{"formula": "model 2 of an O vacancy with added 2 F near the a-HfO2/a-SiO2 interface", "case": "distance from interface 1 into the amorphous HfO2: 0.3 Å", "xc": "r²SCAN", "remark": "one site in one model; shallow levels aren't counted", "only stable charge state within the gap of amorphous HfO2 [e]": 0.00}